La4PdSn3 (Pmm2) by DFT-r2SCAN → Fermi-level density of states 0.62 per eV per atom
Ge2NiSr2 (C2/m) by DFT-r2SCAN → Fermi-level density of states 0.60 per eV per atom
Cu2MnPd3 (Cmmm) by DFT-r2SCAN → Fermi-level density of states 0.16 per eV per atom
ZrCoCuIn (F-43m) by DFT-r2SCAN → Fermi-level density of states 0.38 per eV per atom
Sr2Zn2Sn3 (Cmcm) by DFT-r2SCAN → Fermi-level density of states 0.27 per eV per atom
Bi2IrMg8 (C2/m) by DFT-r2SCAN → Fermi-level density of states 0.33 per eV per atom
YIr3B (Pm-3m) by DFT-r2SCAN → Fermi-level density of states 0.47 per eV per atom
FeRuTi6 (I4/mmm) by DFT-r2SCAN → Fermi-level density of states 1.02 per eV per atom
Co4Ge2V (R-3m) by DFT-r2SCAN → Fermi-level density of states 0.50 per eV per atom
AuGa3Y3 (C2/m) by DFT-r2SCAN → Fermi-level density of states 0.39 per eV per atom
In2Si2Sr3 (Immm) by DFT-r2SCAN → Fermi-level density of states 0.26 per eV per atom
Ag12Au3Pd (P4/mmm) by DFT-r2SCAN → Fermi-level density of states 0.25 per eV per atom
As3InRh4 (Imm2) by DFT-r2SCAN → Fermi-level density of states 0.24 per eV per atom
Cr2GeTe6Tl2 (C2/m) by r2SCAN+rVV10 → Fermi-level density of states 0.29 per eV per atom
Ge4La3Ni4 (Immm) by DFT-r2SCAN → Fermi-level density of states 0.76 per eV per atom
Se2Te3Y6 (R-3m) by r2SCAN+rVV10 → Fermi-level density of states 0.42 per eV per atom
ScHf4Al (C2/m) by DFT-r2SCAN → Fermi-level density of states 0.72 per eV per atom
GeP2Sc6Te3 (C2/m) by DFT-r2SCAN → Fermi-level density of states 0.39 per eV per atom
La4Ni3Pt (Pmm2) by DFT-r2SCAN → Fermi-level density of states 0.76 per eV per atom
YCu8Zn4 (I4/mmm) by DFT-r2SCAN → Fermi-level density of states 0.33 per eV per atom
Re5Co2P12 (Pnnm) by DFT-r2SCAN → Fermi-level density of states 0.24 per eV per atom
Au10CaGa2 (Fmmm) by DFT-r2SCAN → Fermi-level density of states 0.27 per eV per atom
Gd3Ir (Pnma) by DFT-r2SCAN → Fermi-level density of states 0.75 per eV per atom
AuBr3H3S (Pc) by r2SCAN+rVV10 → Fermi-level density of states 0.064 per eV per atom